Simulation summary

formula, symmetry, case, functional, result
LaGe5, No. 71, "neutral interstitial oxygen, 24-atom supercell", HISS, "near-Fermi-level density of states (DOS, window half-width ≈ 0.4 eV) 0.314 states/eV per atom"
Ti2FeIr, No. 225, "neutral antisite titanium on the iron sublattice, 32-atom supercell", DFT-PBEsol, "near-Fermi-level density of states (DOS, window half-width ≈ 0.4 eV) 0.724 states/eV per atom; spin polarization near the Fermi level 28.01 %; net spin magnetic moment per cell 3.383 μ_B; maximum spin magnetic moment on a single atom 0.934 μ_B"